Computed values

MGGAC predicts that a neutral missing Ge atom (v_Ge) (site 1 of 3) in Ge₃Si₃N₈ [Cc] (28-atom cell) has a total spin magnetic moment of the cell of 2 μ_B and a highest spin moment of any atom of 0.706 μ_B. PBEsol+D3 gives a neutral missing Se atom (v_Se) (next to 2 Al and 1 P) in AlPSe₃ [C2/m] (30-atom cell) (remark: doubtful: the moment doesn't fit the electron count, so bands are partly filled on this k-mesh) a total spin magnetic moment of the cell of 1.001 μ_B and a highest spin moment of any atom of 0.641 μ_B. GGA-PBEsol predicts that Co₇Pd₃ [P6̄m2] has a total spin magnetic moment of the cell of 38.78 μ_B and a highest spin moment of any atom of 1.911 μ_B. r2SCAN+rVV10 gives a neutral H interstitial (Hᵢ) in Ca₂MnSbO₆ [C2/m] (40-atom cell) (remark: not the ground state) a total spin magnetic moment of the cell of 17 μ_B and a highest spin moment of any atom of 3.713 μ_B. GGA-PBEsol predicts that a neutral missing O atom (v_O) (site 1 of 3) in Sr₃IrO₆ [P2₁/c] (40-atom cell) (remark: not the ground state) has a total spin magnetic moment of the cell of 10 μ_B and a highest spin moment of any atom of 1.222 μ_B. r2SCAN+D3(BJ)-ATM predicts that a neutral Ti interstitial in cubic Rb2TiF6 [Fm-3m] (36-atom cell) has a total spin magnetic moment of the cell of 4 μ_B. HSE predicts that a substitutional In impurity at the Sn site (In_Sn) in Ba₃HfSn₂O₉ [P3̄m1] (1 in 6) (remark: doubtful) has a total spin magnetic moment of the cell of 0.976 μ_B. r²SCAN predicts that Sr substituting for Y (site 2 of 4) in Y4Sc3InN8 [Imm2] (1 in 8) (remark: doubtful) has a total spin magnetic moment of the cell of 0.038 μ_B and a highest spin moment of any atom of 0.079 μ_B. HSE gives a substitutional Mo impurity at the Sr site (Mo_Sr) in infinite-layer SrCuO₂ (1 in 8) (remark: doubtful) a total spin magnetic moment of the cell of 2.043 μ_B. GGA-PBEsol gives Cd substituting for Si (site 3 of 7) in 21R-SiC [R3m] (4.76% Cd) (remark: doubtful: the cell isn't fully relaxed) a total spin magnetic moment of the cell of 0.880 μ_B and a highest spin moment of any atom of 0.110 μ_B. HSE predicts that a neutral missing Ag atom (v_Ag) in CoNi₂AgAl₄ [P4/mmm] (32-atom cell) (remark: doubtful) has a total spin magnetic moment of the cell of 7.031 μ_B. HISS predicts that a substitutional Se impurity at the Te site (Se_Te) in B2 NpTe (1 in 16) has a total spin magnetic moment of the cell of 78.4 μ_B and a highest spin moment of any atom of 4.187 μ_B.